Crystal & Space group & System & expt. & Functional & Remark & Result \\
\hline
orthorhombic ordered Hf$_{0.5}$Ti$_{0.5}$VO$_{4}$ & Cmmm, #65 & - & - & r²SCAN & - & average volume per atom 10.6 A^3/atom \\
Mg6Ga2N & Fm-3m & - & - & PBEsol & without LO-TO splitting & highest optical phonon frequency at Γ 481 cm⁻¹ \\
cubic CuRh$_{2}$Si & Fm$\bar{3}$m, #225 & Pd-on-Rh substitution, 1/16 substitution & - & SG4 & doubtful: it includes the strain energy of another functional's geometry & substitutional energy 0.11 eV \\
trigonal GaRaAs(11$\bar{2}$0) & P3m1, #156 & 6.5 Å thick & - & HISS & doubtful: it includes the strain energy of another functional's geometry & surface formation energy 0.39 J m-2 \\
monoclinic AgYCaS$_{3}$(001) & P2$_{1}$/m, #11 & 8.8 Å thick & - & PBEsol & - & EA 3.91 eV \\
CsMoO3 & P21/m & (001) surface, 14.2 Å film & - & BLYP & - & ionization potential 2.58 eV \\
L21 AlFeCo$_{2}$ & - & Cu-on-Al substitution, 1/8 substitution & - & PBEsol+DMFT & - & max. long-lived d moment (PM state) 2.541 Bohr magnetons; largest instantaneous d-electron local moment 2.760 Bohr magnetons \\
tetragonal IrFeO$_{4}$ & I4$_{1}$md, #109 & - & - & PBEsol & - & electronic DOS in a window of about ±0.4 eV centered on the Fermi energy 0.529 states/eV per atom; largest on-site spin moment 1.063 Bohr magnetons \\
monoclinic rhodium diarsenide & P2$_{1}$/c, #14 & - & optical gap = 1.15 eV (powder, 298 K, diffuse reflectance) & PBEsol & - & calculated band-gap energy 0.27 eV \\
TaNbC2 & R-3m & - & - & r²SCAN & - & electronic DOS in a window of about ±0.4 eV centered on the Fermi energy 0.329 states/eV per atom \\
tetragonal PdLaGeP(100) & P4/nmm, #129 & 10.4 Å thick & - & PBEsol & - & work function φ 3.80 eV \\
CaY2Te3 & P-3m1 & neutral Te vacancy (next to 6 Y), 24-atom cell & - & r²SCAN & - & mean outward displacement of first-shell atoms from the defect site -0.122 Å; greatest distance moved by any host atom 0.123 Å \\
C11b AlCr$_{2}$ & I4/mmm, #139 & Zr-on-Cr substitution, 1/18 substitution & - & LAK & - & electronic DOS in a window of about ±0.4 eV centered on the Fermi energy 0.695 states/eV per atom \\
tetragonal GaRh$_{2}$CaSi & I4mm, #107 & - & - & BEEF-vdW & - & electronic DOS in a window of about ±0.4 eV centered on the Fermi energy 0.401 states/eV per atom \\
Li2ZrCoCu2Al3 & Amm2 & - & - & r²SCAN & - & electronic DOS in a window of about ±0.4 eV centered on the Fermi energy 0.514 states/eV per atom \\
Cr3B2 & P4/mbm & neutral B vacancy, 30-atom cell & - & r²SCAN & - & electronic DOS in a window of about ±0.4 eV centered on the Fermi energy 0.704 states/eV per atom \\
rhombohedral FeBiLa$_{2}$O$_{6}$ & R3, #146 & neutral Cu interstitial defect, supercell of 30 atoms & - & PBEsol+U & - & total spin magnetic moment of the cell 14 Bohr magnetons; largest on-site spin moment 4.332 Bohr magnetons \\
orthorhombic AuRbCsP & Ama2, #40 & - & - & PBEsol & - & electron effective mass 0.43 m0 \\
tetragonal Rh$_{2}$TaMg(110) & P4/mmm, #123 & 8.6 Å thick & - & rev-vdW-DF2 & - & electronic DOS in a window of about ±0.2 eV centered on the Fermi energy 0.598 states/eV per atom \\
SrPdSi & P213 & - & - & PBEsol & - & electronic DOS in a window of about ±0.4 eV centered on the Fermi energy 0.318 states/eV per atom \\
tetragonal Zn$_{2}$Cu$_{2}$Ca & I4/mmm, #139 & - & - & HSE06 & doubtful: it includes the strain energy of another functional's geometry & ΔE$_{f}$ -0.12 eV/atom \\
RuAsSe & P21 & - & - & PBEsol & - & ΔE$_{f}$ -0.47 eV/atom \\
tetragonal Ni$_{2}$NdP$_{2}$ & I4/mmm, #139 & - & - & PBEsol+DMFT & - & max. long-lived d moment (PM state) 0.000 Bohr magnetons; largest instantaneous d-electron local moment 0.973 Bohr magnetons; effective mass enhancement 1.162 \\
HfZr6Ti5Fe2Se4 & Cm & - & - & HSE06 & - & electronic DOS in a window of about ±0.4 eV centered on the Fermi energy 0.480 states/eV per atom \\